{"formula": "O interstitial near the amorphous HfO2/amorphous In3GaZn2O8 interface", "case": "1.0 Å into the amorphous HfO2 from interface 1, bonded to 2 Hf + 1 O + 1 Zn at charge +2, bonded to 1 Hf + 1 In + 1 Zn at charge -2", "xc": "TASK", "remark": "one site in one model; shallow levels aren't counted", "equilibrium charge state for EF = E_VBM of a-In3GaZn2O8 [e]": 1, "thermodynamically stable charge state for EF at the a-In3GaZn2O8 CBM [e]": -2}